Computed values

- Y2Ge2O7 (C2/m), +1% biaxial strain parallel to (001): DFT (r2SCAN) lowest optical-branch frequency at the BZ center (negative for an imaginary mode) 39.33 1/cm
- SrSiO3 (Pm-3m): DFT (r2SCAN) lowest optical-branch frequency at the BZ center (negative for an imaginary mode) 254.8 1/cm